CCSD(T)//ωB97X-D3(BJ) predicts that the gas-phase dissociative ionization e⁻ + YCl2(OiPr) → YCl(OiPr) + Cl⁺ + 2 e⁻ (remark: not checked against measurements) has an Eth (thermochemical, 0 K) of 18.20 eV. r²SCAN-D4//ωB97X-D3(BJ) predicts that the gas-phase dissociative ionization e⁻ + GaCp3 → GaCp2⁺ + Cp + 2 e⁻ (remark: not checked against measurements) has an Eth (thermochemical, 0 K) of 8.28 eV. ωB97M-V//ωB97X-D3(BJ) predicts that the gas-phase dissociative electron attachment e⁻ + SbMe2(OSiMe3) → SbMe2⁻ + OSiMe3 (remark: not checked against measurements) has an Eth (thermochemical, 0 K) of 2.85 eV. CCSD(T)//ωB97X-D3(BJ) gives the gas-phase dissociative electron attachment e⁻ + Htriaz → CH3CHNNNHCH(CH3)2⁻ + CH3 (parent molecule: 1,3-diisopropyltriazene) (remark: not checked against measurements) an Eth (thermochemical, 0 K) of 2.26 eV.